compound, space group, theory, remark, result
KHo(CO3)2, C2/c, r²SCAN, 4f moments left out, net magnetization 0.0 μB/atom
tetragonal Ag2ZnSnS4, I-4, r2SCAN+rVV10, -, ΔHf -0.5 eV atom⁻¹